Simulation summary

## Se vacancy with added F near the interface of amorphous HfO2 on monolayer WSe2, distance to interface 1 = 1.6 Å, in 1L-WSe2
r2SCAN+rVV10 results
remark: one site in one model; not checked against measurements
binding energy (positive if bound) relative to interstitial F 1.8 Å into the amorphous HfO2 (Fermi level at the VBM of monolayer WSe2): 0.94 eV

## cleavage of the Ge–O bond by aqueous OH⁻ in the Ge(OH)F2-OGe(OH)3 cluster model of GeO2, 3 added explicit waters, c(etchant) = 1 mol/L, along the associative path
LC-ωPBE-D3(BJ)/SMD//B3LYP-D4 results
remark: this method missed its lab check; the change with temperature is unreliable
per-bond log10 TST rate (rate in s⁻¹) for 1 M etchant at T = 80 °C: 4.0